First-principles data

Crystal  Space group  Case  Method  ΔE_f [eV]
Ag4SSe  Amm2  neutral Ag-on-Se antisite, 24-atom cell, from the pure elements  PBE  2.01